DFT results

Compound; Space group; Functional; Crystallographic density D_x [g/cm^3]; Average distance from each atom to its closest neighbor [angstrom]; Lattice constant a [angstrom]; Unit-cell parameter c [angstrom]; N-site bond length averaged over the 4 nearest neighbours [angstrom]
Al₅N₂As₂Sb; #160; r2SCAN meta-GGA; 3.924; 2.148; 3.689; 46.81; 2.105